crystal & space group & system & theory & result & experiment \\
\hline
K4NaAlS4 & I222 & - & DFT (r2SCAN) & density 1.98 g/cm³; energy above competing phases 3 meV/atom; cohesive energy 3.42 eV/atom & - \\
LaTeCl & Pmmn, #59 & - & r²SCAN+rVV10 & density 4.49 g/cm³; energy above competing phases 174 meV/atom; cohesive energy 4.87 eV/atom & - \\
NaGaF4 & C2, #5 & - & DFT (r2SCAN) & density 3.17 g/cm³; cohesive energy 4.19 eV/atom & - \\
Be2Ga2S5 & P-4, #81 & - & r²SCAN+rVV10 & density 3.24 g/cm³; energy above competing phases 43 meV/atom; cohesive energy 4.22 eV/atom & - \\
LaNiIn4 & Cmcm, #63 & - & DFT (r2SCAN) & density 7.91 g/cm³; energy above competing phases -26 meV/atom; cohesive energy 3.52 eV/atom; states at Fermi level 0.37 per eV per atom & - \\
Hg3Te2 & P-3m1, #164 & - & DFT (r2SCAN) & density 8.51 g/cm³; energy above competing phases 84 meV/atom; cohesive energy 1.26 eV/atom; states at Fermi level 0.33 per eV per atom & - \\
Bi2ThO5 & R-3m, #166 & - & r²SCAN+rVV10 & density 10.14 g/cm³; energy above competing phases 75 meV/atom; cohesive energy 5.57 eV/atom & - \\
AcCo2P2 & I4/mmm, #139 & - & DFT (r2SCAN) & density 7.99 g/cm³; energy above competing phases 26 meV/atom; cohesive energy 4.90 eV/atom; states at Fermi level 0.59 per eV per atom & - \\
Heusler Ni2TiGa & Fm-3m, #225 & - & DFT (r2SCAN) & density 7.87 g/cm³; energy above competing phases -42 meV/atom; cohesive energy 4.76 eV/atom; states at Fermi level 0.84 per eV per atom & - \\
CdZnSe2 & P-4m2, #115 & - & r²SCAN+rVV10 & density 5.88 g/cm³; energy above competing phases 233 meV/atom; cohesive energy 2.65 eV/atom & - \\
ThO & Fm-3m & - & DFT (PBE) & density 12.44 g/cm³; cohesive energy 7.31 eV/atom; states at Fermi level 0.43 per eV per atom & - \\
Li2PbF6 & P-31m & - & r²SCAN+rVV10 & density 5.02 g/cm³; energy above competing phases 115 meV/atom; cohesive energy 3.85 eV/atom & - \\
CdGe2O5 & P-1, #2 & - & DFT (r2SCAN) & density 6.24 g/cm³; energy above competing phases 7 meV/atom; cohesive energy 4.58 eV/atom & - \\
Hg3PCl3 & P-3m1, #164 & - & DFT (r2SCAN) & density 6.55 g/cm³; energy above competing phases 25 meV/atom; cohesive energy 1.84 eV/atom & - \\
BaTiO3 & P63/mmc, #194 & non-spin-polarized & r²SCAN+rVV10 & density 5.77 g/cm³; cohesive energy 6.59 eV/atom & BaTiO3 (perovskite, P4mm): density 6 g/cm³ (approximate) \\
Y2Mg2Nb3B12 & P-6m2 & - & DFT (r2SCAN) & density 5.18 g/cm³; energy above competing phases 26 meV/atom; cohesive energy 6.19 eV/atom; states at Fermi level 0.18 per eV per atom & - \\
CsBeBN2 & Fmmm & - & r²SCAN+rVV10 & density 4.08 g/cm³; energy above competing phases -7 meV/atom; cohesive energy 5.15 eV/atom & - \\
Ca3(BO3)2 & R-3c, #167 & - & DFT (r2SCAN) & density 3.12 g/cm³; energy above competing phases -52 meV/atom; cohesive energy 6.39 eV/atom & density 3.096 g/cm³ (calculated from X-ray cell) \\
Ba2SrPd2 & R-3m, #166 & - & DFT (r2SCAN) & density 4.82 g/cm³; cohesive energy 3.27 eV/atom; states at Fermi level 0.394 per eV per atom & - \\
Ba2Au & P-3m1, #164 & - & DFT (PBE) & density 5.17 g/cm³; cohesive energy 2.81 eV/atom; states at Fermi level 0.83 per eV per atom & - \\
NaLiMoO4 & Pnma, #62 & - & DFT (r2SCAN) & density 3.30 g/cm³; energy above competing phases 60 meV/atom; cohesive energy 5.03 eV/atom & - \\
KNa3FeH6 & R-3m & - & DFT (r2SCAN) & density 1.81 g/cm³; energy above competing phases 38 meV/atom; cohesive energy 2.27 eV/atom & - \\
Ti2CBi2 & R-3m, #166 & - & DFT (LDA) & density 9.15 g/cm³; states at Fermi level 0.51 per eV per atom & - \\
ZnBeTe2 & P-4m2, #115 & - & DFT (r2SCAN) & density 5.36 g/cm³; energy above competing phases 19 meV/atom; cohesive energy 2.95 eV/atom & - \\
CaAlSi & P63/mmc, #194 & non-spin-polarized & DFT (r2SCAN) & density 2.38 g/cm³; cohesive energy 3.89 eV/atom; states at Fermi level 0.352 per eV per atom & - \\
ReMnIr2 & Pmm2, #25 & - & DFT (r2SCAN) & density 18.59 g/cm³; energy above competing phases 114 meV/atom; cohesive energy 6.53 eV/atom; states at Fermi level 0.63 per eV per atom & - \\
Au2ZrGa & Fm-3m, #225 & - & DFT (r2SCAN) & density 12.71 g/cm³; cohesive energy 4.31 eV/atom; states at Fermi level 0.299 per eV per atom & - \\
Nb4ZnGe3 & I4/mcm, #140 & - & DFT (r2SCAN) & density 8.40 g/cm³; cohesive energy 5.25 eV/atom; states at Fermi level 0.374 per eV per atom & - \\
UMoO6 & R3, #146 & - & DFT (r2SCAN) & density 5.98 g/cm³; energy above competing phases 116 meV/atom; cohesive energy 6.08 eV/atom & - \\
Rb2SnO2 & P21/c, #14 & - & r²SCAN+rVV10 & density 4.42 g/cm³; energy above competing phases 36 meV/atom; cohesive energy 3.70 eV/atom & - \\
V7Pt & I4/mmm, #139 & - & DFT (PBE) & density 8.45 g/cm³; energy above competing phases 4 meV/atom; cohesive energy 5.64 eV/atom; states at Fermi level 0.69 per eV per atom & - \\
HgTiN2 & P63/mmc & - & DFT (r2SCAN) & density 8.79 g/cm³; cohesive energy 4.26 eV/atom; states at Fermi level 0.019 per eV per atom & - \\